DFT results

Within rev-vdW-DF2, CO adsorbed on the mixed aluminum/rhodium-terminated (110) face of RhAl already covered with 5.9 Al(CH3) species per square nanometer (simulation cell of 1.01 nm² in the surface plane) (remark: the layer rearranges into a higher form than its reference, and a lower one may exist) is found to have a d_min(C–Rh), adsorbate C to surface Rh of 1.86 Å and a d(C–O) in the adsorbate of 1.16 Å.